Calculated properties

| crystal | symmetry | system | functional | remark | result |
|---|---|---|---|---|---|
| BiPtSe | P213 | (001)-oriented surface, 12.9 Å thin film | r²SCAN | - | density of states within about 0.2 eV of the Fermi level 0.303 states/eV per atom |
| CoIrSrB2 | I-4m2 | (100)-oriented surface, 7.5 Å thin film | HSE12s | doubtful | density of states within about 0.2 eV of the Fermi level 0.325 states/eV per atom |
| BaIrRhB2 | I-4m2 | - | HSE06 | - | density of states within about 0.2 eV of the Fermi level 0.159 states/eV per atom |
| GaPt2Mg4Si | P-6m2 | (11-20)-oriented surface, 8.6 Å thin film | HSE06 | - | density of states within about 0.2 eV of the Fermi level 0.258 states/eV per atom |
| HfTa2MoC4 | C2/m | (010) surface, 6.3 Å film | HSE12+SOC | - | density of states within about 0.2 eV of the Fermi level 0.245 states/eV per atom |
| FeMnBaP2 | - | (100) slab, ≈8 Å thick, Mn → V substitution at the outermost Mn sites | HSE06 | - | density of states within about 0.2 eV of the Fermi level 0.302 states/eV per atom; spin polarisation near the Fermi level 26.71 %; largest spin moment on one atom 3.358 μB |
| Hf4MgN5 | I4/m | (100)-oriented surface, 10.6 Å thin film | r²SCAN+D3(BJ)-ATM | - | density of states within about 0.2 eV of the Fermi level 0.331 states/eV per atom |
| Al3CuNi2 | P4/mmm | (110)-oriented surface, 4.1 Å thin film | HSE06 | doubtful | density of states within about 0.2 eV of the Fermi level 0.377 states/eV per atom |
| InSc2Se | P63/mmc | - | r²SCAN+SOC | - | density of states within about 0.2 eV of the Fermi level 0.575 states/eV per atom |
| MoVTa | - | (100) slab, around 8 Å in thickness, indices relative to the ordered structure's axes, outermost V exchanged for Nb | rMS-RPBEl | - | density of states within about 0.2 eV of the Fermi level 0.848 states/eV per atom |
| Pt2Ir | P-3m1 | (10-10)-oriented surface, 21.5 Å thin film | GGA-PBEsol | - | density of states within about 0.2 eV of the Fermi level 1.467 states/eV per atom |
| half-Heusler NiTiSb | - | (110)-oriented surface, 8.3 Å thin film | r²SCAN | - | density of states within about 0.2 eV of the Fermi level 0.553 states/eV per atom |